Calculated properties

crystal	space group	case	observed	functional	remark	formation enthalpy [eV/atom]
Pb2RuSnO6	P4/mmm	-	-	SCAN	doubtful: it includes the strain energy of another functional's geometry	-1.32
MgZrBi₂	R-3m, No. 166	-	-	DFT (PBEsol)	-	-0.20
Sn₅Ge₇	Cm, No. 8	-	-	r2SCAN meta-GGA	doubtful: it includes the strain energy of another functional's geometry	0.11
TaSiGe	F222, No. 22	-	-	DFT (PBEsol)	-	-0.38
Cr₂HfCN₂	P3m1, No. 156	-	-	MACE-MPA-0 (machine-learned potential)	-	-0.66
Li₃LaPSb	P3m1, No. 156	-	-	DFT (PBE)	-	-0.93
MoFeCuIn	P4mm, No. 99	-	-	DFT (PBE)	doubtful: it includes the strain energy of another functional's geometry	0.40
Li3NO4	Pnma	-	-	DFT-LDA	-	-1.64
Pb2TiNbSe6	P-3m1	-	-	DFT (PBE)	-	-0.62
Ta₃Nb₄N₇	I4/mmm, No. 139	I4/mmm atomic arrangement with 19% mixed pairs	-	DFT (PBE)	-	-0.96
ZrPtS₂Se₂	P2/m, No. 10	-	-	DFT-LDA	doubtful: it includes the strain energy of another functional's geometry	-0.97
Ge3Sn	P63mc	-	-	DFT (PBEsol)	-	0.05
rock-salt GeS	-	-	GeS (Pnma): formation enthalpy = -69 kJ/mol (298 K)	DFT (PBEsol)	-	-0.27
Nb₂O₅	Pmmn, No. 59	-	Nb2O5 (phase not stated): formation enthalpy = -462.96 kcal/mol, or -2.868 eV/atom (298 K)	DFT-LDA	doubtful: it includes the strain energy of another functional's geometry	-3.03
MoReS₄	P-6m2, No. 187	-	-	DFT-LDA	doubtful: it includes the strain energy of another functional's geometry	-0.76
Sc₄Al₃N₇	R-3m, No. 166	R-3m atomic arrangement with 14% mixed pairs	-	MACE-MPA-0 (machine-learned potential)	-	-1.58
PbCaHf₂O₆	P4/mmm, No. 123	-	-	optB86b-vdW	doubtful: it includes the strain energy of another functional's geometry	-3.13
MgTiOs₂C₄	P4mm, No. 99	-	-	DFT (PBE)	-	0.44
K₄PbP₂	R-3m, No. 166	-	-	PET-OMat-S (machine-learned potential)	-	-0.13
RuCoNi2Si8	P2/m	-	-	PET-OMat-S (machine-learned potential)	-	-0.37
NaFeV₂O₇	P2/c, No. 13	-	-	PBE+U	-	-2.17
tetragonal CuMnAs	-	-	-	DFT-LDA	doubtful: it includes the strain energy of another functional's geometry	0.08
Li₂Cr₃SeO₈	R-3m, No. 166	-	-	revTPSS	doubtful: it includes the strain energy of another functional's geometry	-1.74
SnSiP2	R3m	-	-	rev-vdW-DF2	-	-0.01